With r2SCAN+rVV10, we obtain for a top Ga atom (originally bonded to 6 F) carrying 2 Br (the surface has 2 F fewer) on sixfold-coordinated site on GaF₃(011̄2) (surface area of 2.01 nm² per cell) (remark: a state may be metastable) a Bader charge of the Ga atom of 1.97 e, a combined Bader charge of the ligands of -0.84 e, a Δz of the Ga atom (positive outward) of -0.01 Å, a shortest bond distance from the Ga atom to the surface of 1.88 Å and a number of surface bonds retained by the Ga atom of 4.